{"formula": "tetragonal SrCa₆Pb", "sg": "#123", "case": "neutral lead self-interstitial, supercell size: 32 atoms", "xc": "GGA-PBEsol", "density of states within about 0.4 eV of the Fermi level [states/eV per atom]": 0.865}
{"formula": "orthorhombic Ti₂ZnSi", "sg": "#47", "xc": "RPBE", "density of states within about 0.4 eV of the Fermi level [states/eV per atom]": 0.752}
{"formula": "TaNbC2", "sg": "R-3m", "case": "neutral Nb vacancy, 28-atom cell", "xc": "GGA-PBEsol", "density of states within about 0.4 eV of the Fermi level [states/eV per atom]": 0.281}
{"formula": "HfTh3Pd12", "sg": "P-3m1", "xc": "GGA-PBEsol", "density of states within about 0.4 eV of the Fermi level [states/eV per atom]": 0.222, "energy of mixing from ThPd3 and HfPd3 in the P63/mmc structure [meV/atom]": 6.778}